Compound & Symmetry & Functional & Remark & Result \\
\hline
Mo2V3NbSi2 & Pmm2 & PET-OMat-S (machine-learned potential) & - & Hill shear modulus 103.4 GPa; modulus of elasticity (Hill average) 263.6 GPa; highest zone-center phonon frequency of the computed cell 344.4 cm-1; alloy formation enthalpy from the P42/mmc parent compounds V2MoSi and Nb2MoSi 23.57 meV atom⁻¹; VRH Poisson's ratio 0.275; polycrystalline longitudinal sound velocity 6.815 km/s \\
Ti4SiC2S & P-6m2 & PET-OMAD-S (machine-learned potential) & - & Hill shear modulus 121.9 GPa; modulus of elasticity (Hill average) 295.7 GPa; C11 297.8 GPa; C12 93.45 GPa; C13 109.9 GPa; C33 326.6 GPa \\
Al3Co3Nb2TaLi3 & Cc & DFT (r2SCAN) & - & Hill shear modulus 88.40 GPa; modulus of elasticity (Hill average) 218.4 GPa; VRH Poisson's ratio 0.235; polycrystalline longitudinal sound velocity 6.196 km/s; transverse elastic wave velocity in the polycrystal 3.645 km/s; Debye temperature (elastic) 506.1 K \\
Mg3CuS2Te2 & C2 & SevenNet-0 (machine-learned potential) & - & Hill shear modulus 11.17 GPa; modulus of elasticity (Hill average) 30.97 GPa; highest zone-center phonon frequency of the computed cell 321.9 cm-1; alloy formation enthalpy from the I-42d parent compounds Cu2STe and Mg2STe 31.11 meV atom⁻¹; VRH Poisson's ratio 0.387; polycrystalline longitudinal sound velocity 4.103 km/s \\
LuLiSe2 & R-3m & PET-MAD-S 1.6 (machine-learned potential) & - & Hill shear modulus 30.52 GPa; modulus of elasticity (Hill average) 74.56 GPa; VRH Poisson's ratio 0.221; polycrystalline longitudinal sound velocity 3.649 km/s; transverse elastic wave velocity in the polycrystal 2.183 km/s; Debye temperature (elastic) 256.6 K \\
MgHg2STeSe & P1 & hybrid DFT (HSE06) & - & Hill shear modulus 16.48 GPa; modulus of elasticity (Hill average) 44.32 GPa; alloy formation enthalpy from the Cm parent compounds MgHg2STe2 and MgHg2SSe2 -7.569 meV atom⁻¹; VRH Poisson's ratio 0.345; polycrystalline longitudinal sound velocity 3.315 km/s; transverse elastic wave velocity in the polycrystal 1.614 km/s \\
Ru2O5 & C2/m & MACE-MPA-0 (machine-learned potential) & - & Hill shear modulus 27.33 GPa; modulus of elasticity (Hill average) 74.41 GPa; VRH Poisson's ratio 0.361; polycrystalline longitudinal sound velocity 5.010 km/s; transverse elastic wave velocity in the polycrystal 2.336 km/s; Debye temperature (elastic) 330.0 K \\
Ru6ZrHf5 & Cmmm & PET-OMat-S (machine-learned potential) & - & Hill shear modulus 94.84 GPa; modulus of elasticity (Hill average) 244.3 GPa; VRH Poisson's ratio 0.288; polycrystalline longitudinal sound velocity 4.978 km/s; transverse elastic wave velocity in the polycrystal 2.717 km/s; Debye temperature (elastic) 350.0 K \\
AlHg2CuS4 & I-4 & hybrid DFT (HSE06) & doubtful: the differences between the cells may be largely numerical noise or rounding & Hill shear modulus 25.43 GPa; modulus of elasticity (Hill average) 67.25 GPa; C11 85.26 GPa; C12 54.41 GPa; C13 52.32 GPa; C33 79.57 GPa \\
Ca2ZnCdAsP & Pm & MACE-MPA-0 (machine-learned potential) & - & Hill shear modulus 21.54 GPa; modulus of elasticity (Hill average) 56.07 GPa; highest zone-center phonon frequency of the computed cell 228.5 cm-1; alloy formation enthalpy from the P2/m parent compounds Ca2ZnCdP2 and Ca2ZnCdAs2 4.110 meV atom⁻¹; VRH Poisson's ratio 0.301; polycrystalline longitudinal sound velocity 4.259 km/s \\
Ru2LaGeP & I4mm & PET-OMat-S (machine-learned potential) & - & Hill shear modulus 73.69 GPa; modulus of elasticity (Hill average) 183.1 GPa; C11 242.6 GPa; C12 104.7 GPa; C13 69.41 GPa; C33 143.8 GPa \\
silver antimony disulfide (AgSbS2) & P2/c & PET-OMAD-S (machine-learned potential) & - & Hill shear modulus 16.42 GPa; modulus of elasticity (Hill average) 44.38 GPa; VRH Poisson's ratio 0.352; polycrystalline longitudinal sound velocity 3.490 km/s; transverse elastic wave velocity in the polycrystal 1.669 km/s; Debye temperature (elastic) 203.5 K \\
Al10Ga2As7PSb4 & Cm & PET-MAD-S 1.6 (machine-learned potential) & - & Hill shear modulus 34.91 GPa; modulus of elasticity (Hill average) 88.17 GPa; highest zone-center phonon frequency of the computed cell 415.6 cm-1; alloy formation enthalpy from the P3m1 parent compounds GaAl5As4Sb2 and GaAl5P4Sb2 4.700 meV atom⁻¹; VRH Poisson's ratio 0.263; empirically estimated Vickers hardness 5.271 GPa \\
La8Sb4AsS3 & C2/m & MACE-MPA-0 (machine-learned potential) & - & Hill shear modulus 33.75 GPa; modulus of elasticity (Hill average) 85.11 GPa; highest zone-center phonon frequency of the computed cell 191.2 cm-1; alloy formation enthalpy from the R-3m parent compounds La8As5S3 and La8Sb5S3 17.90 meV atom⁻¹; VRH Poisson's ratio 0.261; polycrystalline longitudinal sound velocity 4.181 km/s \\
Pb2NaRbSbAs & Cm & DFT (PBEsol) & - & Hill shear modulus 11.19 GPa; modulus of elasticity (Hill average) 28.68 GPa; highest zone-center phonon frequency of the computed cell 172.7 cm-1; alloy formation enthalpy from the P3m1 parent compounds RbNaPb2As2 and RbNaPb2Sb2 6.532 meV atom⁻¹; VRH Poisson's ratio 0.282; polycrystalline longitudinal sound velocity 2.490 km/s \\
Zn6CdTe7 & R3m & PET-MAD-S 1.6+D3(BJ) (machine-learned potential) & - & Hill shear modulus 22.00 GPa; modulus of elasticity (Hill average) 57.24 GPa; C11 81.96 GPa; C12 32.46 GPa; C13 28.01 GPa; C33 90.78 GPa \\
PtZrSSe3 & Pm & rVV10 & - & Hill shear modulus 21.51 GPa; modulus of elasticity (Hill average) 54.88 GPa; VRH Poisson's ratio 0.276 \\
Al3GaP2Sb2 & Cm & SevenNet-l3i5+D3(BJ) (machine-learned potential) & - & Hill shear modulus 29.28 GPa; modulus of elasticity (Hill average) 76.53 GPa; VRH Poisson's ratio 0.307; empirically estimated Vickers hardness 4.422 GPa; polycrystalline longitudinal sound velocity 5.197 km/s; transverse elastic wave velocity in the polycrystal 2.744 km/s \\
Ga2CuPS2 & I-4m2 & hybrid DFT (HSE06) & - & Hill shear modulus 42.38 GPa; modulus of elasticity (Hill average) 108.3 GPa; C11 152.9 GPa; C12 33.06 GPa; C13 61.54 GPa; C33 114.4 GPa \\
Ti2MoCu & P4/mmm & PET-MAD-S 1.6 (machine-learned potential) & - & Hill shear modulus 58.09 GPa; modulus of elasticity (Hill average) 152.8 GPa; C11 219.2 GPa; C12 121.4 GPa; C13 85.54 GPa; C33 218.0 GPa \\
γ-H4NBr & - & rev-vdW-DF2 & - & Hill shear modulus 10.34 GPa; modulus of elasticity (Hill average) 25.39 GPa; C11 30.48 GPa; C12 13.88 GPa; C13 6.53 GPa; C33 26.69 GPa \\
V2RbCsN4 & F-43m & DFT (r2SCAN) & - & Hill shear modulus 45.32 GPa; modulus of elasticity (Hill average) 120.2 GPa; C11 155.8 GPa; C12 95.61 GPa; C44 59.66 GPa; VRH Poisson's ratio 0.327 \\
Al7Ag4 & C2/m & EAM (force field) & - & Hill shear modulus 29.14 GPa; modulus of elasticity (Hill average) 79.64 GPa; VRH Poisson's ratio 0.367; polycrystalline longitudinal sound velocity 4.963 km/s; transverse elastic wave velocity in the polycrystal 2.277 km/s; Debye temperature (elastic) 299.1 K \\
Na3Fr2Br5 & C2/m & DFT (PBEsol) & - & Hill shear modulus 7.29 GPa; modulus of elasticity (Hill average) 18.99 GPa; VRH Poisson's ratio 0.302; polycrystalline longitudinal sound velocity 2.437 km/s; transverse elastic wave velocity in the polycrystal 1.298 km/s \\
lanthanum orthoantimonate (LaSbO4) & C2/c & DFT (PBEsol) & - & Hill shear modulus 62.85 GPa; modulus of elasticity (Hill average) 162.8 GPa; VRH Poisson's ratio 0.295; polycrystalline longitudinal sound velocity 5.765 km/s; transverse elastic wave velocity in the polycrystal 3.107 km/s \\
Ni6Pt4Co3Fe & Pm & EAM (force field) & - & Hill shear modulus 57.10 GPa; modulus of elasticity (Hill average) 154.9 GPa; highest zone-center phonon frequency of the computed cell 291.2 cm-1; alloy formation enthalpy from the R-3m parent compounds Co2Pt2Ni3 and Fe2Pt2Ni3 -1.622 meV atom⁻¹; VRH Poisson's ratio 0.356; polycrystalline longitudinal sound velocity 4.356 km/s \\
GaIn4As4Sb & I-4m2 & MACE-MPA-0 (machine-learned potential) & - & Hill shear modulus 20.70 GPa; modulus of elasticity (Hill average) 54.57 GPa; C11 82.86 GPa; C12 23.67 GPa; C13 42.65 GPa; C33 66.47 GPa \\
IrPt4Ni7 & P-3m1 & MACE-MPA-0 (machine-learned potential) & - & Hill shear modulus 97.44 GPa; modulus of elasticity (Hill average) 256.3 GPa; C11 395.3 GPa; C12 179.7 GPa; C13 144.6 GPa; C33 361.3 GPa \\
Ga2AuLa3 & P4/mmm & PET-MAD-S 1.6 (machine-learned potential) & - & Hill shear modulus 12.17 GPa; modulus of elasticity (Hill average) 33.98 GPa; C11 61.17 GPa; C12 46.63 GPa; C13 52.40 GPa; C33 68.23 GPa \\
Mg5CdLa8Ge2 & I4/mmm & PET-OMAD-S (machine-learned potential) & - & Hill shear modulus 13.61 GPa; modulus of elasticity (Hill average) 36.72 GPa; highest zone-center phonon frequency of the computed cell 194.9 cm-1; alloy formation enthalpy from the P4/mmm parent compounds Mg3La4Ge and Cd3La4Ge -5.741 meV atom⁻¹; VRH Poisson's ratio 0.349; polycrystalline longitudinal sound velocity 3.281 km/s \\
CuIr8 & I4/mmm & PET-OMAD-S (machine-learned potential) & - & Hill shear modulus 196.5 GPa; modulus of elasticity (Hill average) 496.6 GPa; C11 622.2 GPa; C12 186.1 GPa; C13 239.1 GPa; C33 575.7 GPa \\
ZnCs2SbH & P21/m & PET-OMat-S (machine-learned potential) & - & Hill shear modulus 6.21 GPa; modulus of elasticity (Hill average) 16.11 GPa; highest zone-center phonon frequency of the computed cell 1226 cm-1; VRH Poisson's ratio 0.296; polycrystalline longitudinal sound velocity 2.304 km/s; transverse elastic wave velocity in the polycrystal 1.239 km/s \\